Computed values

| Formula | Symmetry | Case | Method | Remark | Result |
|---|---|---|---|---|---|
| rhombohedral RhAl3S6 | R-3 | +0.8% [0001] uniaxial strain | r2SCAN | - | ε(0) 16 |
| monoclinic CuAg2Al3O6 | C2/m | - | r2SCAN | - | G_VRH 72.21 GPa; E_VRH 191.0 GPa; ω_max(Γ) of the simulation cell 736.9 1/cm; mixing energy relative to CuAlO2 and AgAlO2 in the R-3m structure 13.63 meV per atom; Poisson's ratio (Hill) 0.323; aggregate compressional wave velocity V_P 6.811 km/s |
| tetragonal WRuNi2 | I-4m2 | - | HISS | - | V/N 12 Å³/atom |
| rhombohedral CsIrSe2 | R-3m | - | r2SCAN | - | density 7.861 g/cm³; average nearest-neighbor distance ⟨d_NN⟩ 2.784 Å; length of lattice vector a 3.927 Å; unit-cell parameter c 22.92 Å; average nearest-neighbor distance at the 3-coordinate Se site 2.547 Å |
| Ge2Si | P-3m1 | -1.5% biaxial strain in the (0001) plane | PBEsol on HSE06 bands with spin–orbit coupling | doubtful | isotropic average of the electron mobility at T = 300 K 984.3 cm2/V·s; electron mobility at 300 K averaged over directions in the strained plane 925.4 cm2/V·s; directionally averaged hole mobility at 300 K 6984 cm2/V·s; in-plane averaged hole mobility μ_h (strained plane, T = 300 K) 9722 cm2/V·s; μ_h (300 K, perpendicular to the strained plane) 1508 cm2/V·s |
| monoclinic In2Ga2PSb3 | Cm | at a pressure of 6 GPa | SevenNet-l3i5 (machine-learned potential) | without LO-TO splitting | highest Γ-point phonon frequency 369 1/cm |
| orthorhombic InVO4 | - | under +2.25% shear between [010] and [001] | r2SCAN+rVV10 | - | calculated direct band gap 3.575 eV |
| PbRuF6 | R-3 | - | SevenNet-0 (machine-learned potential) | - | B_0 9 GPa |